Calculated properties

Compound, Space group, System, Method, Remark, Result, measured
beta-oxalic acid (C₂H₂O₄), -, -, rVV10, -, calculated minimum direct band gap 3.360 eV, -
As2 Ga4 P1 Sb1, "R3m, No. 160", -, HSE06+D3(BJ), -, calculated minimum direct band gap 0.440 eV, -
Al1 As1 Ga3 P3, "Amm2, No. 38", -, HSE06, -, calculated minimum direct band gap 2.196 eV, -
Ca2CdSeO6, R3, on the lattice of Ca2CdTeO6, B1WC, -, calculated minimum direct band gap 2.741 eV, -
Cl5 Rb2 S1 Ta1, "I4mm, No. 107", -, OFR2, -, calculated minimum direct band gap 2.254 eV, -
α-germanium telluride, "R3m, No. 160", -, HSE06, -, calculated minimum direct band gap 1.074 eV, -
Rb2MgSnSe4, I-4, -, r²SCAN+D3(BJ)-ATM, -, calculated minimum direct band gap 2.381 eV, -
ordered GaP₀.₅As₀.₅, "P3m1, No. 156", -, r²SCANh, -, calculated minimum direct band gap 1.789 eV, "GaP0.5As0.5 (alloy, F-43m): smallest direct gap 2.04 eV (polycrystal, 1e+17 carriers per cm³, 300 K, electroreflectance)"
ScAsO4, I41/a, -, r²SCANh, -, calculated minimum direct band gap 5.570 eV, -
C1 Ga1 Lu1 O1, "R3̄m, No. 166", -, DD-RSH-CAM, -, calculated minimum direct band gap 2.569 eV, -
lutetium copper oxide (LuCuO₂), "P6₃/mmc, No. 194", -0.5% biaxial strain in the (10-10) plane, HSE06, -, calculated minimum direct band gap 4.107 eV, -
As1 In6 P3 Sb2, "P3m1, No. 156", -, HISS, -, calculated minimum direct band gap 0.354 eV; hole effective mass mh* harmonically averaged over directions 0.140 m₀, -
As2 Ga1 In2 Sb1, "Imm2, No. 44", -, r²SCAN0, -, calculated minimum direct band gap 1.197 eV, -
Hf3 Pt1 S3 Se5, "P3m1, No. 156", +1% biaxial strain in the (0001) plane, HSE06, -, calculated minimum direct band gap 1.649 eV, -
Be-Pt compound Be₅Pt, "F4̄3m, No. 216", -2.4% biaxial strain in the (001) plane, PBEsol, doubtful: the gap is so narrow that the bands may be crossed or inverted, calculated minimum direct band gap 0.730 eV, -
Mg3ZnS2Te2, Pmm2, -, SOGGA11-X, -, calculated minimum direct band gap 4.522 eV, -